formula, symmetry, functional, result
NbNi12Ga3, P4/mmm, r2SCAN, "resistivity × MFP, worst axis 47.5 ×10⁻¹⁶ Ω m²; degree of transport spin polarisation 8 %"
Tl2GaVCl6, P-1, r²SCAN+U+rVV10, m_e* 5.30 m0